crystal, symmetry, case, functional, result
Bi1 Li1 S2, R3̄m, -, r2SCAN meta-GGA, modulus of rigidity 26 GPa; Young's modulus of elasticity 67 GPa
Zn15Hf16RuO48, P1, -, r2SCAN meta-GGA, theoretical band gap 2.27 eV
ordered Cd₀.₇₅Zn₀.₂₅Se, P4̄3m, -, HSE06 hybrid DFT, theoretical minimum direct band gap 1.69 eV; theoretical band gap in the presence of spin-orbit coupling 1.56 eV
Hf2N2S, P-3m1, (01-11) surface, r2SCAN meta-GGA, surface formation energy 1.15 J m⁻²
Sr₁₂Al₁₄O₃₃ (S12A7), P1, -, G0W0@r2SCAN (with r2SCAN's spin-orbit coupling added), "theoretical min. direct gap (G0W0, incl. SOC) 5.04 eV; theoretical ΔE_g (direct minus fundamental, SOC-corrected G0W0) 0.00 eV"
As3 Bi4 Te1(102̄) surface, Pm, -, r2SCAN+rVV10, surface formation energy 0.40 J m⁻²
half-Heusler LiMgP, F-43m, -, HSE06 hybrid DFT, theoretical minimum direct band gap 3.33 eV
Ba1 Mg2 P2, P3̄m1, -, evGW0 from r2SCAN, evGW0 direct band gap 2.95 eV